DFT results

InGaZnO4 in a low-density amorphous state at 4.75 g/cm³, O atom (bonded to 2 Ga; to 1 In and 2 Ga without the defect; 1.55 Å from the defect) at interstitial H (charge -1; as a hydroxyl; nearest metals Ga at 2.3 Å, Zn at 2.5 Å, Ga at 2.7 Å, Ga at 2.8 Å and Zn at 3.0 Å) | LAK on r2SCAN geometries (remark: such values missed their lab check; a learned potential made the glass; it may ionize in a larger cell; metals trap two of the electrons, and in HSE06 such forms are almost never as stable as charge +1; includes a lasting rearrangement of the glass) | quadrupole coupling C_Q of ¹⁷O: -4.73 MHz